{"formula": "dhcp La(0001) slab", "case": "15.2 Å slab", "xc": "AM05", "density of states within about 0.2 eV of the Fermi level [states/eV per atom]": 1.370}